When the reaction O-H* + RuCp2 → O-Ru(C5H5)* + CpH (RuCp2 = bis(cyclopentadienyl)ruthenium) at a full inhibitor layer of acetic acid (bound by AcOH + OH* → C2H3O2* + H2O; 3.4 per nm²) on a-SiO2 slab with 4.1 surface OH per nm² (10 Pa gas pressure, 1.45 nm² cell) is calculated with transition-state theory on rev-vdW-DF2//r2SCAN+rVV10 (remark: not checked against measurements; an unconfirmed saddle; one patch of a glass that a learned potential made; the separated products may be too high; the slab has a lower form; with estimated vibrations), the log10 of the net rate per site in s⁻¹, ignoring competing reactions (150 °C) is -32.8, the log10 of the net rate per site in s⁻¹, ignoring competing reactions (250 °C) is -26.7 and the log10 of the net rate per site in s⁻¹, ignoring competing reactions (350 °C) is -22.5.